Computed values

Within r²SCAN+U, CuNbO3 (copper niobium oxide) [P-1, no. 2] is found to have a shear modulus of 38 GPa and a Young's modulus of 104 GPa. MnFe3Si4 [Im-3m] was studied in r2SCAN, where its shear modulus equals 150 GPa and its Young's modulus equals 380 GPa. KWO3 (potassium tungsten oxide) [Pm-3m, no. 221] was studied in r2SCAN, where its shear modulus equals 137 GPa and its Young's modulus equals 343 GPa. CsLa2PS2 [P-3m1, no. 164] was studied in r²SCAN+rVV10, where its shear modulus equals 28 GPa and its Young's modulus equals 71 GPa. CaAu4ZnIn intermetallic [I-4m2, no. 119] was studied in r2SCAN, where its shear modulus equals 22 GPa and its Young's modulus equals 62 GPa. MnSb2SiO6 [P-1, no. 2] was studied in r²SCAN+U, where its shear modulus equals 13 GPa and its Young's modulus equals 35 GPa. Within r²SCAN+rVV10, NaLi2Mg6Ga3Te12 [Pmn21] is found to have a shear modulus of 12 GPa and a Young's modulus of 32 GPa. Within r2SCAN, Gd7TiTa8O32 (gadolinium titanium tantalum oxide) [C2, no. 5] is found to have a shear modulus of 70 GPa and a Young's modulus of 180 GPa. Within r2SCAN, ThMo4Ge2 (thorium molybdenum germanide) [Pnnm, no. 58] is found to have a shear modulus of 76 GPa and a Young's modulus of 199 GPa. Within r²SCAN+rVV10, BiAsSe [Pnma, no. 62] is found to have a shear modulus of 25 GPa and a Young's modulus of 61 GPa. Mg7Zn8AlOF31 [Cm] was studied in r²SCAN+rVV10, where its shear modulus equals 44 GPa and its Young's modulus equals 118 GPa. Nb5Ge3 (niobium germanide) [I4/mcm, no. 140] was studied in PBEsol, where its shear modulus equals 105 GPa and its Young's modulus equals 268 GPa. HfTeO5 [P-1, no. 2] was studied in r2SCAN, where its shear modulus equals 75 GPa and its Young's modulus equals 187 GPa. Rb2Ti(IO3)6 [R-3, no. 148] was studied in r2SCAN, where its shear modulus equals 22 GPa and its Young's modulus equals 53 GPa. Within r2SCAN, ordered ZrCuGe0.5Si0.5 [P21/m, no. 11] is found to have a shear modulus of 85 GPa and a Young's modulus of 215 GPa. Within r2SCAN, Ba2CdHfO5 (barium cadmium hafnium oxide) [Ima2, no. 46] is found to have a shear modulus of 51 GPa and a Young's modulus of 133 GPa. Sn(PO4)F [P4/n, no. 85] was studied in r2SCAN, where its shear modulus equals 64 GPa and its Young's modulus equals 154 GPa. Ge15P8Te4 [Pm-3n] was studied in PBEsol, where its shear modulus equals 48 GPa and its Young's modulus equals 120 GPa. Within r2SCAN, Zr5In4 intermetallic [I4/mmm, no. 139] is found to have a shear modulus of 46 GPa and a Young's modulus of 119 GPa. Lu2Co2I (lutetium cobalt iodide) [P63/mmc, no. 194] was studied in r2SCAN, where its shear modulus equals 31 GPa and its Young's modulus equals 79 GPa. Within r2SCAN, MnNiAl2 [P-3m1] is found to have a shear modulus of 72 GPa and a Young's modulus of 180 GPa. Within r2SCAN, Li3CuGa4Si8O24 [P1, no. 1] is found to have a shear modulus of 69 GPa and a Young's modulus of 172 GPa. Zr2CuZn2Al intermetallic [C2/m, no. 12] was studied in r2SCAN, where its shear modulus equals 77 GPa and its Young's modulus equals 190 GPa. Within r2SCAN, Ti7Ta5Pd16 intermetallic [P4/mmm, no. 123] is found to have a shear modulus of 36 GPa and a Young's modulus of 101 GPa. Within r2SCAN, TaNiPd intermetallic [P4/nmm, no. 129] is found to have a shear modulus of 70 GPa and a Young's modulus of 191 GPa. Within PBEsol, Ti10Ga3PbSnC6 [P3m1, no. 156] is found to have a shear modulus of 105 GPa and a Young's modulus of 252 GPa. Within r2SCAN, Pb2TiOF6 [P1, no. 1] is found to have a shear modulus of 20 GPa and a Young's modulus of 51 GPa. Within r2SCAN, Bi5Ir3Mo12O48 (bismuth iridium molybdenum oxide) [P1, no. 1] is found to have a shear modulus of 11 GPa and a Young's modulus of 27 GPa. CsRuIr2As3 (cesium ruthenium iridium arsenide) [F222, no. 22] was studied in r2SCAN, where its shear modulus equals 24 GPa and its Young's modulus equals 61 GPa. Within r2SCAN, Ba7Al2Bi [Cmc21] is found to have a shear modulus of 8 GPa and a Young's modulus of 19 GPa. Within r2SCAN, Fe3Ir2 [C2/m] is found to have a shear modulus of 105 GPa and a Young's modulus of 273 GPa. Cu2MoTe4 (copper molybdenum telluride) [I-43m, no. 217] was studied in r2SCAN, where its shear modulus equals 8 GPa and its Young's modulus equals 21 GPa.